- PbRuO<sub>3</sub> in I4/mcm, no. 140: RPBE total magnetic moment per atom 0.24 Bohr magnetons per atom